Simulation summary

clean Ru(0001), reaction Ru(tmm)(CO)3 → Ru(tmm)(CO)2* + CO* (Ru(tmm)(CO)3 = tricarbonyl(trimethylenemethane)ruthenium) at a full inhibitor layer of 1-hexyne (bound by BuCCH → C6H9* + ½ H2; 6.3 per nm²), 10 Pa gas pressure, 1.57 nm² cell / transition-state theory on optB88-vdW//r2SCAN+rVV10 (remark: not checked against measurements; from a constrained structure, not a true saddle; the final products' energy is unknown; with estimated vibrations) / log10 of the net rate per site in s⁻¹ at 150 °C, for this reaction in the absence of competing ones -88.9 / log10 of the net rate per site in s⁻¹ at 250 °C, for this reaction in the absence of competing ones -72.2 / log10 of the net rate per site in s⁻¹ at 350 °C, for this reaction in the absence of competing ones -60.7
β-Si3N4(0001) slab carrying 6.0 OH and 6.0 NH surface groups per nm², reaction O-H* + RuCp2 → O-Ru(C5H5)* + CpH (RuCp2 = bis(cyclopentadienyl)ruthenium), 10 Pa gas pressure, 1.50 nm² cell / transition-state theory on optB88-vdW//r2SCAN+rVV10 (remark: r2SCAN+rVV10 missed its lab check on sticking probabilities; the slab has a lower form) / log10 of the net rate per site in s⁻¹ at 150 °C, for this reaction in the absence of competing ones -15.2 / log10 of the net rate per site in s⁻¹ at 250 °C, for this reaction in the absence of competing ones -11.3 / log10 of the net rate per site in s⁻¹ at 350 °C, for this reaction in the absence of competing ones -8.7 / log10 of the net rate per site in s⁻¹ at 450 °C, for this reaction in the absence of competing ones -7.1
amorphous Al2O3 with 7.2 OH/nm², reaction O-H* + RuCp2 → O-Ru(C5H5)* + CpH (RuCp2 = bis(cyclopentadienyl)ruthenium), 10 Pa gas pressure, 1.11 nm² cell / transition-state theory on ωB97M-V//r2SCAN+rVV10 (remark: r2SCAN+rVV10 missed its lab check on sticking probabilities; one patch of a glass that a learned potential made; the slab has a lower form) / log10 of the net rate per site in s⁻¹ at 150 °C, for this reaction in the absence of competing ones -18.0 / log10 of the net rate per site in s⁻¹ at 250 °C, for this reaction in the absence of competing ones -14.6 / log10 of the net rate per site in s⁻¹ at 350 °C, for this reaction in the absence of competing ones -12.4 / log10 of the net rate per site in s⁻¹ at 450 °C, for this reaction in the absence of competing ones -10.7
amorphous HfO2 with 6.7 OH/nm², reaction [C6H5N]H* + HfCp(NMe2)3 → [C6H5N]Hf(C5H5)(NMe2)2* + HNMe2 (HfCp(NMe2)3 = (cyclopentadienyl)tris(dimethylamido)hafnium) at a full inhibitor layer of aniline (bound by aniline + OH* → C6H6N* + H2O; 4.2 per nm²), less one molecule per cell,, 10 Pa gas pressure, 1.19 nm² cell / transition-state theory on r2SCAN+rVV10 (remark: not checked against measurements; an unconfirmed saddle; one patch of a glass that a learned potential made; the separated products may be too high; with estimated vibrations) / log10 of the net rate per site in s⁻¹ at 150 °C, for this reaction in the absence of competing ones -18.0 / log10 of the net rate per site in s⁻¹ at 250 °C, for this reaction in the absence of competing ones -16.0 / log10 of the net rate per site in s⁻¹ at 350 °C, for this reaction in the absence of competing ones -14.6